Computed values

formula & case & theory & remark & harmonic frequency ω [cm-1] \\
\hline
α-cristobalite SiO$_2$(101) surface with 4.9 single silanol groups per nm² & band of the O-H stretch of weakly hydrogen-bonded OH bonded to Si (one mode per cell) at the reacting site before the step O-SiMe3* + SiH2Cl2 → O-SiH2Cl* + SiMe3Cl (earlier: SiMe3(NMe2) binds at O-H and loses NMe2 as HNMe2), A$_{cell}$ = 1.6 nm² & rev-vdW-DF2 & such values missed their lab check in r2SCAN+rVV10 & 3535 \\